bare bixbyite-type In2O3(111), reaction In* + CH3SH(g) → In(SCH3)* + H* (on O) at a top In atom (originally bonded to 5 O), lateral cell area of 1.78 nm²; rev-vdW-DF2//r²SCAN+rVV10 (remark: not checked against measurements; a state may be metastable); reaction energy of ligand uptake: -1.32 eV
Al1 N1 Ti2 (space group P6_3/mmc, #194), Mn at the Ti position (MnTi); PBEsol on r²SCAN geometries (remark: not checked against measurements); solution energy of Mn relative to bulk Mn and bulk Ti: 2.06 eV
hydroxylated monoclinic HfO2(-111), with 2.3 terminal OH and 2.3 bridging OH per nm², reaction O-H* + ZnMe2 → O-ZnMe* + CH4 (first ligand exchange), periodic cell with a 1.31 nm² cross section; transition-state theory on rev-vdW-DF2//r²SCAN+rVV10 (remark: r2SCAN+rVV10 missed its lab check on barriers; the reference surface relaxed to a lower form); base-10 log of the elementary-step rate constant, in s⁻¹, from the adsorbed initial state at 300 °C: 7.1; base-10 log of the elementary-step rate constant, in s⁻¹, from the adsorbed initial state at 400 °C: 8.1
Si (silicon), interstitial C neighboring a substitutional Sn impurity (C_i–Sn_Si), μ_tot(q = 0) = 0 μB, μ_tot(q = -1) = 1 μB; HSE06 (remark: such values missed their lab check); relaxation energy in charge state 0, from the equilibrium geometry of charge state -1: 0.11 eV; Huang–Rhys factor on the q = 0 potential energy surface, starting from the q = -1 structure: 4.9; effective phonon energy ħΩ in charge state 0, along the 0/-1 configuration coordinate: 22 meV; relaxation energy in charge state -1, from the equilibrium geometry of charge state 0: 0.08 eV; Huang–Rhys factor on the q = -1 potential energy surface, starting from the q = 0 structure: 4.3; effective phonon energy ħΩ in charge state -1, along the 0/-1 configuration coordinate: 20 meV
reaction Rh(Cp)* → Rh(cyclo[CCHCHCHCH])* + H* on Si-terminated MnP-type RhSi(011) (axes b < a < c) precovered with 15.2 Si per nm², simulation cell of 1.58 nm² in the surface plane; rev-vdW-DF2 (remark: this method missed its lab check on clean surfaces' barriers; the surface itself rearranges; an adsorbed state may be short-lived); activation barrier for the back reaction starting from separately adsorbed products: 2.02 eV
reactant complex (RC) of the protolysis W(OH)2Cl4(g) + H2O(g) → W(OH)3Cl3(g) + HCl(g), spin-zero state; ωB97X-D3(BJ); separation of the hydrogen and chlorine atoms between which the reaction forms a bond: 2.61 Å; H-Cl Mayer bond order (bond formed by the reaction): 0.04
a-InZnO (In:Zn = 2:1), H atom (of a hydroxyl; nearest O at 0.979 and 1.96 Å; its O has Zn at 2.12 Å (which has 4 O), In at 2.17 Å (6 O), In at 2.30 Å (6 O)) at interstitial H (charge -1; as a hydroxyl; nearest metals Zn at 2.5 Å, In at 2.5 Å, Zn at 2.5 Å, In at 2.9 Å and Zn at 3.1 Å); r2SCAN (remark: such values missed their lab check, which had only other elements; a learned potential made the glass; it may ionize in a larger cell; metals trap two of the electrons, and in HSE06 such forms are almost never as stable as charge +1); ²H quadrupolar coupling constant (C_Q): 0.255 MHz; EFG asymmetry parameter η: 0.04
Zn at the Rh/TiN coincidence phase boundary with (111) planes facing each other and N-terminated TiN, 1.00 nm² of interface per solute atom, surface cell ratio 16:13, relative rotation 13.9°, residual TiN strain -0.4% / -0.4%; r2SCAN (remark: not checked against measurements; an idealized interface, with no sites tried inside the TiN; the host has moments that may be an artifact); solute segregation energy to the free Rh fracture surface relative to a substitutional site in bulk Rh (negative if bound): -0.59 eV
GaAlSb2 (space group P-4m2), Si on Sb's site, an ordered alloy, in the growth that favours it most, with chemical potentials relative to the elements of 0 eV for Si and -0.41 eV for Sb; r²SCAN+rVV10 with HSE06 band edges + a hydrogenic model with r²SCAN's band mass (remark: not checked against measurements); ΔEf(q = 0) with the Fermi energy at the VBM: 0.91 eV
a-InGaO (In:Ga = 1:2), O atom (bonded to 1 In and 2 Ga at 1.88 to 2.21 Å), defect-free quenched configuration #6; HSE06 on r²SCAN geometries (remark: such values missed their lab check; a learned potential made the glass); electric quadrupole coupling constant C_Q of the O-17 nucleus: 6.50 MHz
NiSi2 (nickel disilicide) (space group Fm-3m, #225), Al impurity, chemical potentials bounded by the elemental phases or spontaneous vacancy formation, competing compounds not considered; r2SCAN (remark: this method missed its lab check; this route is in doubt); activation energy for Si-vacancy-mediated diffusion at equilibrium under Ni-rich conditions, referenced to the most stable site: 1.48 eV; Q (V_Si mechanism, equilibrium, Si-rich, from the most stable site): 1.65 eV
MgO (space group Fm-3m), B on Mg's site next to F on O's site, charge -1, spin 1/2, about Cs symmetry, nucleus: B with 1 O at 1.41 Å and 3 Mg at 2.25 to 2.50 Å, part of the defect and with the most spin; PBEsol on HSE06 geometries; isotropic hyperfine parameter a for ¹¹B: 193 MHz; dipolar hyperfine coupling T of ¹¹B (A∥ = a_iso + 2T): 38.8 MHz; boron-11 quadrupole coupling constant (QCC): 3.75 MHz; Voronoi atomic spin population ρ: 0.596 electrons